Calculated properties

With PET-OMat-S (machine-learned potential), we obtain for MgB2GeN4 [I-42m, tetragonal] a formation enthalpy of -0.5 eV atom⁻¹.
Calculations on Sc4Ru3In [P4/mmm, tetragonal] with PET-OMat-S (machine-learned potential) yield a V/N of 18 Å³ per atom.
Calculations on AgLu2AsSe2 [I-4m2] with MS0 yield a hole effective mass (harmonic mean over directions) of 0.807 m0.
Calculations on NiPdZn2As2 [P-4m2, tetragonal] (-1.5% [100] uniaxial strain) with DFT-PBEsol yield a V/N of 16 Å³ per atom.
With WC, we obtain for Zr2Ir [I4/mcm, tetragonal] (shear strain of +4.5% between the [100] and [001] directions) a mean density of states in a window of roughly ±0.2 eV centred on E_F of 1.112 states/eV per atom.
Calculations on In2AlN3 [P3m1, trigonal] (at 5 GPa) with DFT-PBEsol yield a softest optical mode frequency at q = 0 (negative if unstable) of 65.73 cm⁻¹, an average κ_L at 300 K of 64.47 W/m·K, a phonon thermal conductivity κ_ph in the plane normal to c at 300 K of 72.55 W/m·K, a c-axis lattice thermal conductivity at 300 K of 48.33 W/m·K and a direction-averaged lattice contribution to the thermal conductivity at 300 K with every element isotopically pure of 64.91 W/m·K.
Calculations on ScRhCuSi [F-43m, cubic] (in the ScRhCuAl lattice) with DFT-PBEsol yield a mean density of states in a window of roughly ±0.2 eV centred on E_F of 0.537 states/eV per atom, an average Fermi velocity of 4.323 10⁵ m/s, a Drude plasma energy ħω_p averaged over directions of 4.353 eV and a ρ × λ (directional average) of 11.88 10⁻¹⁶ Ω m².
Calculations on CsK2Ag3C6 [C2/m, monoclinic] with r2SCAN+rVV10 (remark: doubtful: it includes the strain energy of another functional's geometry) yield a formation enthalpy of 0.3 eV atom⁻¹.
With DFT-r2SCAN, we obtain for Ba2SrCu3O6 [C2/m, monoclinic] (+0.8% (100) biaxial strain) an E_strained − E_unstrained of 1.345 meV atom⁻¹ and an avg. in-plane stress (+ = tension) of 1.848 GPa.
With rVV10, we obtain for PdNb2Se6 [C2/m] a formation enthalpy of -0.7 eV atom⁻¹.
Calculations on H5NCl2 [Imm2, orthorhombic] (at 4 GPa) with HSE06+BSE yield an E_b^exc of the direct-exciton ground state of 1.168 eV, an energy of the lowest optically active exciton of 6.265 eV and a n_BSE(589 nm) of 1.759.
Calculations on Al2PAs [P21/m] (on the lattice of Ga2PAs) with DFT-HSE06 yield a theoretical direct band gap of 0.949 eV.
With PET-OMAD-S (machine-learned potential), we obtain for D0a NbNi3 (-1% [010] uniaxial strain) (remark: without LO-TO splitting) a highest optical phonon frequency at Γ of 268 cm⁻¹.
Calculations on Y3Au2In [P4/mmm, tetragonal] ((100) in-plane biaxial strain of +2%, no out-of-plane cell relaxation) with DFT-r2SCAN yield a mean density of states in a window of roughly ±0.2 eV centred on E_F of 0.575 states/eV per atom, an E_strained − E_unstrained of 10.17 meV atom⁻¹ and an avg. in-plane stress (+ = tension) of 3.224 GPa.
Calculations on Rh2AgGe [P4/mmm, tetragonal] with r2SCAN+rVV10 yield a formation enthalpy of -0.1 eV atom⁻¹.
With r2SCAN+SOC, we obtain for Sc2AlSi2 [Immm] a formation enthalpy of -0.7 eV atom⁻¹.